gaseous Al(SiH3)3, name: tris(silyl)aluminium by binary-encounter-Bethe (BEB) theory on G0W0 levels//ωB97X-D3(BJ) (remark: not checked against measurements) => total electron-impact ionization cross section at 70 eV 17.9 Å², total electron-impact ionization cross section at 100 eV 16.3 Å², total electron-impact ionization cross section at 200 eV 11.7 Å², total electron-impact ionization cross section at 500 eV 6.35 Å², total electron-impact ionization cross section at 1000 eV 3.73 Å²
gaseous ZnHEt, name: ethylhydridozinc by binary-encounter-Bethe (BEB) theory on G0W0 levels//ωB97X-D3(BJ) (remark: not checked against measurements) => total electron-impact ionization cross section at 70 eV 9.65 Å², total electron-impact ionization cross section at 100 eV 9.51 Å², total electron-impact ionization cross section at 200 eV 7.90 Å², total electron-impact ionization cross section at 500 eV 4.98 Å², total electron-impact ionization cross section at 1000 eV 3.16 Å²
gaseous SiCl3(NMe2), name: trichloro(dimethylamino)silane by binary-encounter-Bethe (BEB) theory on G0W0 levels//ωB97X-D3(BJ) (remark: not checked against measurements) => total electron-impact ionization cross section at 70 eV 20.9 Å², total electron-impact ionization cross section at 100 eV 20.1 Å², total electron-impact ionization cross section at 200 eV 15.6 Å², total electron-impact ionization cross section at 500 eV 9.01 Å², total electron-impact ionization cross section at 1000 eV 5.41 Å²
gaseous RuBr4, name: ruthenium tetrabromide by binary-encounter-Bethe (BEB) theory on G0W0 levels//ωB97X-D3(BJ) (remark: not checked against measurements) => total electron-impact ionization cross section at 70 eV 22.5 Å², total electron-impact ionization cross section at 100 eV 21.2 Å², total electron-impact ionization cross section at 200 eV 16.2 Å², total electron-impact ionization cross section at 500 eV 9.21 Å², total electron-impact ionization cross section at 1000 eV 5.51 Å²
gaseous Cr(CO)6, name: hexacarbonylchromium by binary-encounter-Bethe (BEB) theory on G0W0 levels//ωB97X-D3(BJ) (remark: not checked against measurements) => total electron-impact ionization cross section at 70 eV 21.1 Å², total electron-impact ionization cross section at 100 eV 21.8 Å², total electron-impact ionization cross section at 200 eV 18.8 Å², total electron-impact ionization cross section at 500 eV 11.9 Å², total electron-impact ionization cross section at 1000 eV 7.42 Å²
gaseous Sn(vinyl)4, name: tetravinyltin by binary-encounter-Bethe (BEB) theory on G0W0 levels//ωB97X-D3(BJ) (remark: not checked against measurements) => total electron-impact ionization cross section at 70 eV 25.5 Å², total electron-impact ionization cross section at 100 eV 24.3 Å², total electron-impact ionization cross section at 200 eV 18.8 Å², total electron-impact ionization cross section at 500 eV 10.8 Å², total electron-impact ionization cross section at 1000 eV 6.46 Å²
gaseous BMe2(StBu), name: (tert-butanethiolato)dimethylborane by binary-encounter-Bethe (BEB) theory on G0W0 levels//ωB97X-D3(BJ) (remark: not checked against measurements) => total electron-impact ionization cross section at 70 eV 24.3 Å², total electron-impact ionization cross section at 100 eV 23.3 Å², total electron-impact ionization cross section at 200 eV 18.0 Å², total electron-impact ionization cross section at 500 eV 10.4 Å², total electron-impact ionization cross section at 1000 eV 6.22 Å²
gaseous Co(O)H2, name: dihydridooxocobalt by binary-encounter-Bethe (BEB) theory on G0W0 levels//ωB97X-D3(BJ) (remark: not checked against measurements; a species has a lower, rearranged form) => total electron-impact ionization cross section at 70 eV 5.79 Å², total electron-impact ionization cross section at 100 eV 6.06 Å², total electron-impact ionization cross section at 200 eV 5.56 Å², total electron-impact ionization cross section at 500 eV 3.77 Å², total electron-impact ionization cross section at 1000 eV 2.43 Å²
gaseous Ge(OH)(Me-amd), name: (N,N'-dimethylacetamidinato)(hydroxo)germanium by binary-encounter-Bethe (BEB) theory on G0W0 levels//ωB97X-D3(BJ) (remark: not checked against measurements) => total electron-impact ionization cross section at 70 eV 21.2 Å², total electron-impact ionization cross section at 100 eV 20.6 Å², total electron-impact ionization cross section at 200 eV 16.4 Å², total electron-impact ionization cross section at 500 eV 9.63 Å², total electron-impact ionization cross section at 1000 eV 5.84 Å²
gaseous GaMe2(SiH3), name: dimethyl(silyl)gallium by binary-encounter-Bethe (BEB) theory on G0W0 levels//ωB97X-D3(BJ) (remark: not checked against measurements) => total electron-impact ionization cross section at 70 eV 14.7 Å², total electron-impact ionization cross section at 100 eV 14.0 Å², total electron-impact ionization cross section at 200 eV 10.9 Å², total electron-impact ionization cross section at 500 eV 6.46 Å², total electron-impact ionization cross section at 1000 eV 3.98 Å²
gaseous IrH(CO)2, name: dicarbonylhydridoiridium by binary-encounter-Bethe (BEB) theory on G0W0 levels//ωB97X-D3(BJ) (remark: not checked against measurements) => total electron-impact ionization cross section at 70 eV 13.7 Å², total electron-impact ionization cross section at 100 eV 13.5 Å², total electron-impact ionization cross section at 200 eV 11.1 Å², total electron-impact ionization cross section at 500 eV 6.73 Å², total electron-impact ionization cross section at 1000 eV 4.13 Å²
gaseous MoO2Me, name: methyldioxomolybdenum by binary-encounter-Bethe (BEB) theory on G0W0 levels//ωB97X-D3(BJ) (remark: not checked against measurements) => total electron-impact ionization cross section at 70 eV 11.1 Å², total electron-impact ionization cross section at 100 eV 11.0 Å², total electron-impact ionization cross section at 200 eV 9.16 Å², total electron-impact ionization cross section at 500 eV 5.57 Å², total electron-impact ionization cross section at 1000 eV 3.43 Å²
gaseous Pt(PF3)3, name: tris(trifluorophosphine)platinum by binary-encounter-Bethe (BEB) theory on G0W0 levels//ωB97X-D3(BJ) (remark: not checked against measurements) => total electron-impact ionization cross section at 70 eV 23.0 Å², total electron-impact ionization cross section at 100 eV 24.0 Å², total electron-impact ionization cross section at 200 eV 21.3 Å², total electron-impact ionization cross section at 500 eV 13.7 Å², total electron-impact ionization cross section at 1000 eV 8.64 Å²
gaseous CCl2I2, name: dichlorodiiodomethane by binary-encounter-Bethe (BEB) theory on G0W0 levels//ωB97X-D3(BJ) (remark: not checked against measurements) => total electron-impact ionization cross section at 70 eV 19.3 Å², total electron-impact ionization cross section at 100 eV 18.0 Å², total electron-impact ionization cross section at 200 eV 13.4 Å², total electron-impact ionization cross section at 500 eV 7.46 Å², total electron-impact ionization cross section at 1000 eV 4.43 Å²
gaseous InH(OMe), name: hydrido(methoxo)indium by binary-encounter-Bethe (BEB) theory on G0W0 levels//ωB97X-D3(BJ) (remark: not checked against measurements) => total electron-impact ionization cross section at 70 eV 10.0 Å², total electron-impact ionization cross section at 100 eV 9.91 Å², total electron-impact ionization cross section at 200 eV 8.18 Å², total electron-impact ionization cross section at 500 eV 5.02 Å², total electron-impact ionization cross section at 1000 eV 3.12 Å²
gaseous NiMe2, name: dimethylnickel by binary-encounter-Bethe (BEB) theory on G0W0 levels//ωB97X-D3(BJ) (remark: not checked against measurements; a ground state's spin is unsure) => total electron-impact ionization cross section at 70 eV 9.65 Å², total electron-impact ionization cross section at 100 eV 9.79 Å², total electron-impact ionization cross section at 200 eV 8.50 Å², total electron-impact ionization cross section at 500 eV 5.50 Å², total electron-impact ionization cross section at 1000 eV 3.49 Å²
gaseous Pd(allyl)(OH), name: (allyl)(hydroxo)palladium by binary-encounter-Bethe (BEB) theory on G0W0 levels//ωB97X-D3(BJ) (remark: not checked against measurements) => total electron-impact ionization cross section at 70 eV 16.7 Å², total electron-impact ionization cross section at 100 eV 16.5 Å², total electron-impact ionization cross section at 200 eV 13.5 Å², total electron-impact ionization cross section at 500 eV 8.18 Å², total electron-impact ionization cross section at 1000 eV 5.02 Å²
gaseous MoCl3I, name: trichloroiodomolybdenum by binary-encounter-Bethe (BEB) theory on G0W0 levels//ωB97X-D3(BJ) (remark: not checked against measurements) => total electron-impact ionization cross section at 70 eV 20.4 Å², total electron-impact ionization cross section at 100 eV 19.3 Å², total electron-impact ionization cross section at 200 eV 14.7 Å², total electron-impact ionization cross section at 500 eV 8.39 Å², total electron-impact ionization cross section at 1000 eV 5.02 Å²
gaseous Nb(SiH3)Cl4, name: tetrachloro(silyl)niobium by binary-encounter-Bethe (BEB) theory on G0W0 levels//ωB97X-D3(BJ) (remark: not checked against measurements) => total electron-impact ionization cross section at 70 eV 22.9 Å², total electron-impact ionization cross section at 100 eV 21.8 Å², total electron-impact ionization cross section at 200 eV 16.6 Å², total electron-impact ionization cross section at 500 eV 9.47 Å², total electron-impact ionization cross section at 1000 eV 5.66 Å²
gaseous CClBr2I, name: dibromochloroiodomethane by binary-encounter-Bethe (BEB) theory on G0W0 levels//ωB97X-D3(BJ) (remark: not checked against measurements) => total electron-impact ionization cross section at 70 eV 19.0 Å², total electron-impact ionization cross section at 100 eV 17.7 Å², total electron-impact ionization cross section at 200 eV 13.2 Å², total electron-impact ionization cross section at 500 eV 7.38 Å², total electron-impact ionization cross section at 1000 eV 4.38 Å²
gaseous SeOBr, name: bromooxoselenium by binary-encounter-Bethe (BEB) theory on G0W0 levels//ωB97X-D3(BJ) (remark: not checked against measurements) => total electron-impact ionization cross section at 70 eV 9.42 Å², total electron-impact ionization cross section at 100 eV 9.06 Å², total electron-impact ionization cross section at 200 eV 7.06 Å², total electron-impact ionization cross section at 500 eV 4.09 Å², total electron-impact ionization cross section at 1000 eV 2.46 Å²
gaseous GaH2(hmds), name: (bis(trimethylsilyl)amido)dihydridogallium by binary-encounter-Bethe (BEB) theory on Hartree-Fock orbitals with an ωB97M-V threshold (remark: not checked against measurements) => total electron-impact ionization cross section at 70 eV 28.7 Å², total electron-impact ionization cross section at 100 eV 27.8 Å², total electron-impact ionization cross section at 200 eV 21.9 Å², total electron-impact ionization cross section at 500 eV 12.9 Å², total electron-impact ionization cross section at 1000 eV 7.85 Å²
gaseous Ru(PF3)4, name: tetrakis(trifluorophosphine)ruthenium by binary-encounter-Bethe (BEB) theory on G0W0 levels//ωB97X-D3(BJ) (remark: not checked against measurements) => total electron-impact ionization cross section at 70 eV 27.8 Å², total electron-impact ionization cross section at 100 eV 29.3 Å², total electron-impact ionization cross section at 200 eV 26.1 Å², total electron-impact ionization cross section at 500 eV 17.0 Å², total electron-impact ionization cross section at 1000 eV 10.7 Å²
gaseous S(OMe)2, name: dimethoxosulfur by binary-encounter-Bethe (BEB) theory on G0W0 levels//ωB97X-D3(BJ) (remark: not checked against measurements) => total electron-impact ionization cross section at 70 eV 13.0 Å², total electron-impact ionization cross section at 100 eV 12.8 Å², total electron-impact ionization cross section at 200 eV 10.4 Å², total electron-impact ionization cross section at 500 eV 6.19 Å², total electron-impact ionization cross section at 1000 eV 3.77 Å²
gaseous Pt(CO)2(NMe3), name: dicarbonyl(trimethylamine)platinum by binary-encounter-Bethe (BEB) theory on G0W0 levels//ωB97X-D3(BJ) (remark: not checked against measurements) => total electron-impact ionization cross section at 70 eV 25.3 Å², total electron-impact ionization cross section at 100 eV 24.9 Å², total electron-impact ionization cross section at 200 eV 20.2 Å², total electron-impact ionization cross section at 500 eV 12.1 Å², total electron-impact ionization cross section at 1000 eV 7.41 Å²
gaseous TiFCl2, name: dichlorofluorotitanium by binary-encounter-Bethe (BEB) theory on G0W0 levels//ωB97X-D3(BJ) (remark: not checked against measurements) => total electron-impact ionization cross section at 70 eV 11.1 Å², total electron-impact ionization cross section at 100 eV 10.9 Å², total electron-impact ionization cross section at 200 eV 8.87 Å², total electron-impact ionization cross section at 500 eV 5.33 Å², total electron-impact ionization cross section at 1000 eV 3.27 Å²
gaseous AlCl2(dmp), name: dichloro(3-dimethylaminopropyl)aluminium by binary-encounter-Bethe (BEB) theory on G0W0 levels//ωB97X-D3(BJ) (remark: not checked against measurements) => total electron-impact ionization cross section at 70 eV 26.1 Å², total electron-impact ionization cross section at 100 eV 25.1 Å², total electron-impact ionization cross section at 200 eV 19.5 Å², total electron-impact ionization cross section at 500 eV 11.3 Å², total electron-impact ionization cross section at 1000 eV 6.77 Å²
gaseous SnHI2, name: hydridodiiodotin by binary-encounter-Bethe (BEB) theory on G0W0 levels//ωB97X-D3(BJ) (remark: not checked against measurements) => total electron-impact ionization cross section at 70 eV 15.7 Å², total electron-impact ionization cross section at 100 eV 14.1 Å², total electron-impact ionization cross section at 200 eV 9.99 Å², total electron-impact ionization cross section at 500 eV 5.38 Å², total electron-impact ionization cross section at 1000 eV 3.14 Å²